Calculated properties

Measurements on PbZr0.5Ti0.5O3 (alloy) find a bulk modulus of 76 GPa (ceramic, sample possibly porous). TiZrPb<sub>2</sub>O<sub>6</sub> [P4mm, #99] was studied in r²SCAN, where its bulk modulus equals 108 GPa. Rh<sub>6</sub>Mg<sub>5</sub>As<sub>6</sub> [Im-3m, #229] was studied in GGA-PBEsol, where its bulk modulus equals 121 GPa. Within r²SCAN+rVV10, GaZnMgSbN<sub>4</sub> [Pc, #7] is found to have a bulk modulus of 155 GPa. AlMgSbTe [P3m1, #156] was studied in r²SCAN+rVV10, where its bulk modulus equals 47 GPa. SnPtHf [F-43m, #216] was studied in r²SCAN+rVV10, where its bulk modulus equals 158 GPa. HfGa<sub>3</sub>Se<sub>3</sub>S<sub>2</sub> [P3m1, #156] was studied in r²SCAN, where its bulk modulus equals 24 GPa. Within DFT-LDA, ZnZr<sub>5</sub>Ge<sub>3</sub> [P6<sub>3</sub>/mcm, #193] is found to have a bulk modulus of 141 GPa. Within r²SCAN, PbNbTa [P4/nmm, #129] is found to have a bulk modulus of 73 GPa.